Calculated properties

According to DD-RSH-CAM, a substitutional P impurity at the Al site in luzonite-type AlGa3As4 (ordered alloy) has a nearest-neighbor P-As distance (charge state +2) of 2.36 angstrom, a P off-site displacement, q = +2 of 0.01 angstrom, a nearest-neighbor P-As distance (charge state 0) of 2.34 angstrom, a P off-site displacement, q = 0 of 1.31 angstrom, a nearest-neighbor P-As distance (charge state -1) of 2.36 angstrom and a P off-site displacement, q = -1 of 1.11 angstrom.